V3CSe3 (P2_1/m, monoclinic); r2SCAN; V 3d electron count per atom (filled states): 3.8; E_F-referenced center of mass of the occupied V 3d partial DOS: -2.60 eV; C 2p electron count per atom (filled states): 3.4; E_F-referenced center of mass of the occupied C 2p partial DOS: -4.33 eV; Se 4p electron count per atom (filled states): 4.5; E_F-referenced center of mass of the occupied Se 4p partial DOS: -3.48 eV
ScVSbO6 (C2/c, monoclinic); r²SCAN+U; Sc 3d electron count per atom (filled states): 1.1; Sc 3d-band center vs. VBM (occupied states): -3.97 eV; V 3d electron count per atom (filled states): 2.9; V 3d-band center vs. VBM (occupied states): -3.44 eV; Sb 5s electron count per atom (filled states): 0.7; Sb 5s-band center vs. VBM (occupied states): -8.86 eV
C16H30CrO4P2 (P-1); r²SCAN+rVV10; Cr 3d electron count per atom (filled states): 5.5; Cr 3d-band center vs. VBM (occupied states): -1.46 eV; H 1s electron count per atom (filled states): 0.7; H 1s-band center vs. VBM (occupied states): -5.66 eV; C 2p electron count per atom (filled states): 3.0; C 2p-band center vs. VBM (occupied states): -5.38 eV
Ba2CeCdS5 (Cmc2_1, orthorhombic); r²SCAN+rVV10; Ba 5p electron count per atom (filled states): 6.0; Ba 5p-band center vs. VBM (occupied states): -11.64 eV; Ce 5d electron count per atom (filled states): 2.2; Ce 4f electron count per atom (filled states): 1.0; Ce 4f-band center vs. VBM (occupied states): -0.85 eV; Cd 4d electron count per atom (filled states): 10
ZrSnSb (Fddd, orthorhombic); r2SCAN; Sb 5s electron count per atom (filled states): 1.6; E_F-referenced center of mass of the occupied Sb 5s partial DOS: -9.12 eV; Sb 5p electron count per atom (filled states): 3.4; E_F-referenced center of mass of the occupied Sb 5p partial DOS: -2.56 eV
MnF2·2H2O (C2/m, monoclinic); r²SCAN+U+rVV10; Mn 3d electron count per atom (filled states): 5.1; Mn 3d-band center vs. VBM (occupied states): -1.80 eV; O 2p electron count per atom (filled states): 5.1; O 2p-band center vs. VBM (occupied states): -4.99 eV; H 1s electron count per atom (filled states): 0.3; H 1s-band center vs. VBM (occupied states): -8.10 eV
YZr2Fe (Immm, orthorhombic); r2SCAN; Y 4d electron count per atom (filled states): 2.2; E_F-referenced center of mass of the occupied Y 4d partial DOS: -1.56 eV; Zr 4d electron count per atom (filled states): 3.1; E_F-referenced center of mass of the occupied Zr 4d partial DOS: -1.47 eV; Fe 3d electron count per atom (filled states): 6.9; E_F-referenced center of mass of the occupied Fe 3d partial DOS: -1.70 eV
FeNi15Ge4 (P4/mmm, tetragonal); r2SCAN; Fe 3d electron count per atom (filled states): 6.5; E_F-referenced center of mass of the occupied Fe 3d partial DOS: -3.80 eV; Ni 3d electron count per atom (filled states): 8.9; E_F-referenced center of mass of the occupied Ni 3d partial DOS: -2.13 eV; Ge 4s electron count per atom (filled states): 1.5; E_F-referenced center of mass of the occupied Ge 4s partial DOS: -9.85 eV
Ca3FeN3 (P6_3/m, hexagonal); r2SCAN; Fe 3d electron count per atom (filled states): 6.3; E_F-referenced center of mass of the occupied Fe 3d partial DOS: -3.85 eV; N 2p electron count per atom (filled states): 4.5; E_F-referenced center of mass of the occupied N 2p partial DOS: -3.52 eV
Pb2MgSnCl8 (P2/m, monoclinic); r²SCAN+rVV10; Cl 3p electron count per atom (filled states): 5.5; Cl 3p-band center vs. VBM (occupied states): -2.58 eV
C2H7O8PSr (P2_1/c, monoclinic); r²SCAN+rVV10; H 1s electron count per atom (filled states): 0.4; H 1s-band center vs. VBM (occupied states): -6.41 eV; C 2p electron count per atom (filled states): 2.2; C 2p-band center vs. VBM (occupied states): -5.08 eV; P 3p electron count per atom (filled states): 1.3; P 3p-band center vs. VBM (occupied states): -4.90 eV
ZnScCrO4 (Imma, orthorhombic); r²SCAN+U; O 2p electron count per atom (filled states): 5.1; O 2p-band center vs. VBM (occupied states): -3.19 eV
Sr3Au2Sn7 (P2/m, monoclinic); r2SCAN; Au 5d electron count per atom (filled states): 9.6; E_F-referenced center of mass of the occupied Au 5d partial DOS: -5.24 eV; Sn 5s electron count per atom (filled states): 1.6; E_F-referenced center of mass of the occupied Sn 5s partial DOS: -7.19 eV; Sn 5p electron count per atom (filled states): 2.9; E_F-referenced center of mass of the occupied Sn 5p partial DOS: -2.74 eV
K2(H6TeO6)(SeO4) (C2/c); r2SCAN; K 3p electron count per atom (filled states): 6.0; K 3p-band center vs. VBM (occupied states): -10.48 eV; H 1s electron count per atom (filled states): 0.3; H 1s-band center vs. VBM (occupied states): -5.71 eV; Te 5s electron count per atom (filled states): 0.8; Te 5s-band center vs. VBM (occupied states): -9.95 eV
NaBiZnTe3 (P2_1/m, monoclinic); r²SCAN+rVV10; Bi 6s electron count per atom (filled states): 2.0; Bi 6s-band center vs. VBM (occupied states): -10.40 eV; Bi 6p electron count per atom (filled states): 2.5; Zn 3d electron count per atom (filled states): 10; Zn 3d-band center vs. VBM (occupied states): -6.82 eV; Te 5s electron count per atom (filled states): 1.9
RbKSnSeS2 (P-1, triclinic); r²SCAN+rVV10; Sn 5p electron count per atom (filled states): 2.0; Se 4p electron count per atom (filled states): 4.9; Se 4p-band center vs. VBM (occupied states): -0.87 eV; S 3p electron count per atom (filled states): 4.9; S 3p-band center vs. VBM (occupied states): -1.59 eV
La5Sn3N (P6_3/mcm, hexagonal); r2SCAN; Sn 5p electron count per atom (filled states): 3.0; E_F-referenced center of mass of the occupied Sn 5p partial DOS: -1.24 eV; N 2p electron count per atom (filled states): 4.0; E_F-referenced center of mass of the occupied N 2p partial DOS: -2.62 eV
TiNb4V (P-1, triclinic); r2SCAN; Ti 3d electron count per atom (filled states): 2.8; E_F-referenced center of mass of the occupied Ti 3d partial DOS: -1.27 eV; Nb 4d electron count per atom (filled states): 4.3; E_F-referenced center of mass of the occupied Nb 4d partial DOS: -1.75 eV; V 3d electron count per atom (filled states): 3.8; E_F-referenced center of mass of the occupied V 3d partial DOS: -1.46 eV
BaInGe2S6 (C2/c, monoclinic); r²SCAN+rVV10; Ba 5p electron count per atom (filled states): 6.0; E_F-referenced center of mass of the occupied Ba 5p partial DOS: -13.37 eV; In 5s electron count per atom (filled states): 0.9; E_F-referenced center of mass of the occupied In 5s partial DOS: -7.61 eV; In 5p electron count per atom (filled states): 1.5; Ge 4s electron count per atom (filled states): 1.3
Pd3InO6 (Cmmm, orthorhombic); r2SCAN; O 2p electron count per atom (filled states): 4.8; E_F-referenced center of mass of the occupied O 2p partial DOS: -4.91 eV
In15SnBi4 (P4/mmm); r²SCAN+rVV10; Sn 5p electron count per atom (filled states): 2.3; E_F-referenced center of mass of the occupied Sn 5p partial DOS: -3.04 eV; Bi 6s electron count per atom (filled states): 1.8; E_F-referenced center of mass of the occupied Bi 6s partial DOS: -10.58 eV; Bi 6p electron count per atom (filled states): 3.0; E_F-referenced center of mass of the occupied Bi 6p partial DOS: -2.84 eV
Y4PtTeS2 (P2/m, monoclinic); r2SCAN; Y 4d electron count per atom (filled states): 2.1; E_F-referenced center of mass of the occupied Y 4d partial DOS: -3.18 eV; Pt 5d electron count per atom (filled states): 9.0; E_F-referenced center of mass of the occupied Pt 5d partial DOS: -3.47 eV; Te 5s electron count per atom (filled states): 1.6; E_F-referenced center of mass of the occupied Te 5s partial DOS: -12.61 eV
MnAu4Sn (P4/mmm, tetragonal); r2SCAN; Sn 5p electron count per atom (filled states): 2.7; E_F-referenced center of mass of the occupied Sn 5p partial DOS: -4.35 eV
LaMgCuIn (F-43m, cubic); r2SCAN; La 5d electron count per atom (filled states): 2.8; E_F-referenced center of mass of the occupied La 5d partial DOS: -2.16 eV; La 4f electron count per atom (filled states): 0.1; E_F-referenced center of mass of the occupied La 4f partial DOS: -1.40 eV; Cu 3d electron count per atom (filled states): 9.8; E_F-referenced center of mass of the occupied Cu 3d partial DOS: -2.70 eV
ordered LaMg0.8Zn0.2 (P4/mmm, tetragonal); r2SCAN; La 5d electron count per atom (filled states): 2.7; E_F-referenced center of mass of the occupied La 5d partial DOS: -1.15 eV; La 4f electron count per atom (filled states): 0.1; E_F-referenced center of mass of the occupied La 4f partial DOS: -0.67 eV; Zn 3d electron count per atom (filled states): 9.9; E_F-referenced center of mass of the occupied Zn 3d partial DOS: -7.09 eV
Sr3CaIrO6 (R-3c, rhombohedral); r2SCAN; Ir 5d electron count per atom (filled states): 6.7; Ir 5d-band center vs. VBM (occupied states): -3.61 eV; O 2p electron count per atom (filled states): 5.2; O 2p-band center vs. VBM (occupied states): -3.39 eV
La3In4Al2 (C2/m); r2SCAN; La 5d electron count per atom (filled states): 2.3; E_F-referenced center of mass of the occupied La 5d partial DOS: -1.87 eV; La 4f electron count per atom (filled states): 0.1; E_F-referenced center of mass of the occupied La 4f partial DOS: -1.43 eV; In 5s electron count per atom (filled states): 1.0; E_F-referenced center of mass of the occupied In 5s partial DOS: -6.10 eV
Fe(CO3)(SO4) (P-1); r²SCAN+U+rVV10; O 2p electron count per atom (filled states): 4.8; O 2p-band center vs. VBM (occupied states): -2.93 eV
Gd3BiSn4O14 (R-3m, rhombohedral); r2SCAN; O 2p electron count per atom (filled states): 5.0; O 2p-band center vs. VBM (occupied states): -2.17 eV
BaMgZn2Al (I4mm, tetragonal); r2SCAN; Ba 5p electron count per atom (filled states): 6.0; E_F-referenced center of mass of the occupied Ba 5p partial DOS: -13.57 eV; Zn 3d electron count per atom (filled states): 10; E_F-referenced center of mass of the occupied Zn 3d partial DOS: -7.35 eV; Al 3p electron count per atom (filled states): 3.4; E_F-referenced center of mass of the occupied Al 3p partial DOS: -2.00 eV
Rb2Zn3PtF12 (R-3m); r2SCAN; F 2p electron count per atom (filled states): 5.7; F 2p-band center vs. VBM (occupied states): -3.74 eV
TiPdPtGa (I-4m2, tetragonal); r2SCAN; Ti 3d electron count per atom (filled states): 2.8; E_F-referenced center of mass of the occupied Ti 3d partial DOS: -2.53 eV; Pd 4d electron count per atom (filled states): 9.2; E_F-referenced center of mass of the occupied Pd 4d partial DOS: -3.99 eV; Pt 5d electron count per atom (filled states): 8.9; E_F-referenced center of mass of the occupied Pt 5d partial DOS: -4.24 eV